DFT (r2SCAN) run on CuSO3F (C2/m) finished: calculated electronic band gap = 1.7 eV
DFT (r2SCAN) run on Ba3PbO (Imma) finished: calculated electronic band gap = 0.0 eV
DFT (r2SCAN) run on TaSi4N7 (P6_3mc) finished: calculated electronic band gap = 2.2 eV
hybrid DFT (HSE06) run on BiNiO(AsO4) (P-1) finished: calculated electronic band gap = 4.5 eV
DD-r2SCANH with spin-orbit coupling run on copper(I) hexafluorophosphate (R-3) finished: calculated electronic band gap = 7.5 eV
HSE06 with spin-orbit coupling run on Tl3SbSe4 (I-43m) finished: calculated electronic band gap = 0.9 eV
DFT (r2SCAN) run on NaZr6C3O6 (P-31m) finished: calculated electronic band gap = 0.0 eV
hybrid DFT (HSE06) run on ordered Mg0.25Cd0.25Zn0.5BeTe2 (P1) finished: calculated electronic band gap = 2.8 eV